DFT results

According to transition-state theory on ωB97M-V//r2SCAN+rVV10, the reaction Ru(tmm)(CO)3 → Ru(tmm)(CO)2* + CO (Ru(tmm)(CO)3 = tricarbonyl(trimethylenemethane)ruthenium) at a full inhibitor layer of aniline (bound by aniline + OH* → C6H6N* + H2O; 4.2 per nm²) on amorphous HfO2 with 6.7 OH per 100 Å² of surface (1.19 nm² cell, gas at 10 Pa) (remark: not checked against measurements; a surface atom is drawn up, over an unknown barrier; from a constrained structure, not a true saddle; one patch of a glass that a learned potential made; the final products' energy is unknown; with estimated vibrations) has a log10 of the net rate per site in s⁻¹, ignoring competing reactions (150 °C) of -34.2, a log10 of the net rate per site in s⁻¹, ignoring competing reactions (250 °C) of -27.8 and a log10 of the net rate per site in s⁻¹, ignoring competing reactions (350 °C) of -23.4.
According to transition-state theory on ωB97M-V//r2SCAN+rVV10, the reaction Ru(tmm)(CO)3 → Ru(tmm)(CO)2* + CO (Ru(tmm)(CO)3 = tricarbonyl(trimethylenemethane)ruthenium) on SiO2(101) (α-cristobalite, 4.9 surface Cl/nm²) (1.63 nm² cell, gas at 10 Pa) (remark: r2SCAN+rVV10 missed its lab check on sticking probabilities) has a log10 of the net rate per site in s⁻¹, ignoring competing reactions (150 °C) of -13.2, a log10 of the net rate per site in s⁻¹, ignoring competing reactions (250 °C) of -10.5, a log10 of the net rate per site in s⁻¹, ignoring competing reactions (350 °C) of -8.6 and a log10 of the net rate per site in s⁻¹, ignoring competing reactions (450 °C) of -7.3.
At the transition-state theory on optB88-vdW//r2SCAN+rVV10 level, the reaction MoCl5 → MoCl4* + Cl* at a full inhibitor layer of butanethiol (bound by BuSH → C4H9* + S* + ½ H2; 2.7 per nm²) on W(110) (clean surface) (1.48 nm² cell, gas at 10 Pa) (remark: not checked against measurements; its electronic state is in doubt; the inhibitors move aside, over an unknown barrier; the product can fall back, so it assumes a further step that takes 1 s; with estimated vibrations) shows a log10 of the net rate per site in s⁻¹, ignoring competing reactions (250 °C) of 1.8, a log10 of the net rate per site in s⁻¹, ignoring competing reactions (400 °C) of 1.6 and a log10 of the net rate per site in s⁻¹, ignoring competing reactions (550 °C) of 1.5.
According to transition-state theory on rev-vdW-DF2//r2SCAN+rVV10, the reaction HfCp(NMe2)3 → Hf(C5H5)(NMe2)2* + NMe2* (HfCp(NMe2)3 = (cyclopentadienyl)tris(dimethylamido)hafnium) at a full inhibitor layer of hexanethiol (bound by HexSH → C6H13S* + ½ H2; 6.1 per nm²), less one molecule per cell, on Cu(111) (clean surface) (1.48 nm² cell, gas at 10 Pa) (remark: not checked against measurements; a lower path may exist; a surface atom is drawn up, over an unknown barrier; from a constrained structure, not a true saddle; the final products' energy is unknown; the inhibitors move aside, over an unknown barrier; with estimated vibrations) has a log10 of the net rate per site in s⁻¹, ignoring competing reactions (150 °C) of -93.9, a log10 of the net rate per site in s⁻¹, ignoring competing reactions (250 °C) of -77.0 and a log10 of the net rate per site in s⁻¹, ignoring competing reactions (350 °C) of -65.5.
According to transition-state theory on ωB97M-V//r2SCAN+rVV10, the reaction MoOF5* + H2 → MoHF5(OH)* on amorphous TiO2 with 4.1 OH per nm², carrying the product of O-H* + MoF6 → O-MoF5* + HF (with that O pulled off the surface in the product's settled form) (1.46 nm² cell, gas at 10 Pa) (remark: not checked against measurements; one patch of a glass that a learned potential made; the precursor's own reaction is doubtful; the product can fall back, so it assumes a further step that takes 1 s; the reference surface relaxed to a lower form; with estimated vibrations) has a log10 of the net rate per site in s⁻¹, ignoring competing reactions (150 °C) of -26.1, a log10 of the net rate per site in s⁻¹, ignoring competing reactions (250 °C) of -20.8, a log10 of the net rate per site in s⁻¹, ignoring competing reactions (350 °C) of -18.9 and a log10 of the net rate per site in s⁻¹, ignoring competing reactions (450 °C) of -17.9.
According to transition-state theory on r2SCAN+rVV10, the reaction N-H* + MoCl5 → N-MoCl4* + HCl on a-Si3N4 with 4.3 NH2/nm² and 4.3 NH/nm² (1.16 nm² cell, gas at 10 Pa) (remark: this method missed its lab check on sticking probabilities; includes a surface proton's move; its edge-sharing tetrahedra may be unusually reactive; one patch of a glass that a learned potential made; the adsorbed by-product has given its proton to another atom; the slab has a lower form) has a log10 of the net rate per site in s⁻¹, ignoring competing reactions (150 °C) of -4.9, a log10 of the net rate per site in s⁻¹, ignoring competing reactions (250 °C) of -1.5, a log10 of the net rate per site in s⁻¹, ignoring competing reactions (350 °C) of 0.7 and a log10 of the net rate per site in s⁻¹, ignoring competing reactions (450 °C) of 2.3.
According to transition-state theory on HSE06-D3(BJ)//r2SCAN+rVV10, the reaction [C6H6N]* + Hf(NMe2)4 → NMe2* + [C6H6N]Hf(NMe2)3 (Hf(NMe2)4 = tetrakis(dimethylamido)hafnium) at a full inhibitor layer of aniline (bound by aniline + OH* → C6H6N* + H2O; 4.2 per nm²) on Cu2O(100) with 5.6 bridging OH per nm² (a model of copper's native oxide) (1.43 nm² cell, gas at 10 Pa) (remark: not checked against measurements; a surface atom is drawn up, over an unknown barrier; an inhibitor lifts off the surface, over an unknown barrier; from a constrained structure, not a true saddle; the final products' energy is unknown; with estimated vibrations) has a log10 of the net rate per site in s⁻¹, ignoring competing reactions (150 °C) of -50.7, a log10 of the net rate per site in s⁻¹, ignoring competing reactions (250 °C) of -42.1 and a log10 of the net rate per site in s⁻¹, ignoring competing reactions (350 °C) of -36.2.
At the transition-state theory on rev-vdW-DF2//r2SCAN+rVV10 level, the reaction BuPO3H2 → O2P(OH)Bu* + H* (by O-H scission; BuPO3H2 = butylphosphonic acid) on clean C54-TiSi2(001) (1.57 nm² cell, gas at 10 Pa) (remark: this method missed its lab check on sticking probabilities; assumes that the H is carried off; other bonds change too; the slab has a lower form) shows a log10 of the net rate per site in s⁻¹, ignoring competing reactions (150 °C) of 4.3, a log10 of the net rate per site in s⁻¹, ignoring competing reactions (250 °C) of 4.3, a log10 of the net rate per site in s⁻¹, ignoring competing reactions (350 °C) of 4.3 and a log10 of the net rate per site in s⁻¹, ignoring competing reactions (450 °C) of 4.2.
According to transition-state theory on rev-vdW-DF2//r2SCAN+rVV10, the reaction Si-H* + PCl3 → Si-Cl* + PHCl2 on H/Si0.5Ge0.5(100)-(2×1) (two H per dimer, one on each atom) (1.22 nm² cell, gas at 10 Pa) (remark: this method missed its lab check on sticking probabilities; one random arrangement of the alloy; the saddle covers only part of the step; with estimated vibrations) has a log10 of the net rate per site in s⁻¹, ignoring competing reactions (150 °C) of -10.6, a log10 of the net rate per site in s⁻¹, ignoring competing reactions (250 °C) of -8.6, a log10 of the net rate per site in s⁻¹, ignoring competing reactions (350 °C) of -7.1 and a log10 of the net rate per site in s⁻¹, ignoring competing reactions (450 °C) of -6.1.
At the transition-state theory on rev-vdW-DF2//r2SCAN+rVV10 level, the reaction SiMe3(NHSiMe3) → SiMe3* + NHSiMe3* (SiMe3(NHSiMe3) = hexamethyldisilazane) on bare Ru(0001) (1.01 nm² cell, gas at 10 Pa) (remark: this method missed its lab check on sticking probabilities; crowded by its periodic images; from a constrained structure, not a true saddle; the product can fall back, so it assumes a further step that takes 1 s; with estimated vibrations) shows a log10 of the net rate per site in s⁻¹, ignoring competing reactions (150 °C) of 2.8, a log10 of the net rate per site in s⁻¹, ignoring competing reactions (250 °C) of 0.9, a log10 of the net rate per site in s⁻¹, ignoring competing reactions (350 °C) of -1.6 and a log10 of the net rate per site in s⁻¹, ignoring competing reactions (450 °C) of -3.4.
According to transition-state theory on optB88-vdW//r2SCAN+rVV10, the reaction Ru(EtCp)2 → C14H17Ru* + H* (by C-H scission; Ru(EtCp)2 = bis(ethylcyclopentadienyl)ruthenium) at a full inhibitor layer of butanethiol (bound by BuSH + OH* → C4H9S* + H2O; 5.7 per nm²), less one molecule per cell, on OH-covered wurtzite CoO(0001) (5.7 bridging OH/nm²) as a model for the native oxide on Co (1.40 nm² cell, gas at 10 Pa) (remark: not checked against measurements; from a constrained structure, not a true saddle; the final products' energy is unknown; this method nearly closes the oxide's gap; with estimated vibrations) has a log10 of the net rate per site in s⁻¹, ignoring competing reactions (150 °C) of -30.5, a log10 of the net rate per site in s⁻¹, ignoring competing reactions (250 °C) of -24.9 and a log10 of the net rate per site in s⁻¹, ignoring competing reactions (350 °C) of -21.1.
According to transition-state theory on rev-vdW-DF2//r2SCAN+rVV10, the reaction Hf(MeCp)2Me(OMe) → Hf(MeCp)2(OMe)* + Me* (Hf(MeCp)2Me(OMe) = methoxo(methyl)bis(methylcyclopentadienyl)hafnium) on TiN (100), bare (1.16 nm² cell, gas at 10 Pa) (remark: this method missed its lab check on sticking probabilities; a higher saddle may lie on the way; crowded by its periodic images; the product can fall back, so it assumes a further step that takes 1 s) has a log10 of the net rate per site in s⁻¹, ignoring competing reactions (150 °C) of -2.9, a log10 of the net rate per site in s⁻¹, ignoring competing reactions (250 °C) of -5.6, a log10 of the net rate per site in s⁻¹, ignoring competing reactions (350 °C) of -7.4 and a log10 of the net rate per site in s⁻¹, ignoring competing reactions (450 °C) of -8.7.
At the transition-state theory on r2SCAN+rVV10 level, the reaction SiMe3(NMe2) → C5H14NSi* + H* (by C-H scission, on the surface's metal atoms; SiMe3(NMe2) = (dimethylamino)trimethylsilane) on bare tetragonal W2N(001), of the β-Mo2N type (1.46 nm² cell, gas at 10 Pa) (remark: this method missed its lab check on sticking probabilities; a structure isn't fully relaxed; the slab has a lower form) shows a log10 of the net rate per site in s⁻¹, ignoring competing reactions (150 °C) of 4.4, a log10 of the net rate per site in s⁻¹, ignoring competing reactions (250 °C) of 4.3, a log10 of the net rate per site in s⁻¹, ignoring competing reactions (350 °C) of 4.3 and a log10 of the net rate per site in s⁻¹, ignoring competing reactions (450 °C) of 4.3.
According to transition-state theory on optB88-vdW//r2SCAN+rVV10, the reaction O-H* + Ru(EtCp)2 → O-Ru(EtCp)* + EtCpH (Ru(EtCp)2 = bis(ethylcyclopentadienyl)ruthenium) at a full inhibitor layer of aniline (bound by aniline + OH* → C6H6N* + H2O; 3.9 per nm²), less one molecule per cell, on amorphous Ta2O5 with 4.7 OH per 100 Å² of surface (1.27 nm² cell, gas at 10 Pa) (remark: not checked against measurements; crowded by its periodic images; from a constrained structure, not a true saddle; one patch of a glass that a learned potential made; the product can fall back, so it assumes a further step that takes 1 s; the slab has a lower form; with estimated vibrations) has a log10 of the net rate per site in s⁻¹, ignoring competing reactions (150 °C) of -15.3, a log10 of the net rate per site in s⁻¹, ignoring competing reactions (250 °C) of -13.3 and a log10 of the net rate per site in s⁻¹, ignoring competing reactions (350 °C) of -10.4.
At the transition-state theory on r2SCAN+rVV10 level, the reaction O-H* + Hf(NMe2)4 → O-Hf(NMe2)3* + HNMe2 (Hf(NMe2)4 = tetrakis(dimethylamido)hafnium) at a full inhibitor layer of trimethoxy(propyl)silane (bound by Si(nPr)(OMe)3 + H* → SiC5H13O2* + CH4O; 2.3 per nm²) on hydroxylated ZrO2(-111) in the monoclinic phase, with 4.5 bridging OH/nm² (1.33 nm² cell, gas at 10 Pa) (remark: not checked against measurements; from a constrained structure, not a true saddle; the final products' energy is unknown; with estimated vibrations) shows a log10 of the net rate per site in s⁻¹, ignoring competing reactions (150 °C) of -44.7, a log10 of the net rate per site in s⁻¹, ignoring competing reactions (250 °C) of -37.8 and a log10 of the net rate per site in s⁻¹, ignoring competing reactions (350 °C) of -33.0.
According to transition-state theory on HSE06-D3(BJ)//r2SCAN+rVV10, the reaction Mo(CO)6 → Mo(CO)5* + CO at a full inhibitor layer of 1-octanethiol (bound by OctSH + OH* → C8H17S* + H2O; 4.5 per nm²), less one molecule per cell, on amorphous Al2O3 with 7.2 OH per nm² (1.11 nm² cell, gas at 10 Pa) (remark: not checked against measurements; from a constrained structure, not a true saddle; one patch of a glass that a learned potential made; the final products' energy is unknown; the slab has a lower form; with estimated vibrations) has a log10 of the net rate per site in s⁻¹, ignoring competing reactions (150 °C) of -50.9, a log10 of the net rate per site in s⁻¹, ignoring competing reactions (250 °C) of -41.2 and a log10 of the net rate per site in s⁻¹, ignoring competing reactions (350 °C) of -34.6.